DFT results

- perovskite SrTiO$_3$ with 4 Sr replaced by Ca in a supercell of 8 formula units, one quasi-random cell, (001) film clamped to the lattice of SrMoO3, space group Pm, pseudocubic axes a ≤ b: r2SCAN+rVV10 (remark: not checked against measurements; the perovskite cell's tilts and polarity may come from its cation order; for one orientation of the dopants) avg. ∠M–X–M (X = anion linking MX₆ octahedra) 160.0 degrees